Crystal  Symmetry  System  Functional  Remark  Result
orthorhombic Ca$_2$GaSi  Amm2  -  GGA-PBEsol  -  average DOS within approximately ±0.2 eV of the Fermi level 0.334 states/eV per atom; mean Fermi velocity ⟨v$_F$⟩ 4.084 10⁵ m/s
rhombohedral CoNiSn$_4$  R-3m  (11-20) facet, 8.7 Å film  GGA-PBEsol  doubtful  average DOS within approximately ±0.2 eV of the Fermi level 0.736 states/eV per atom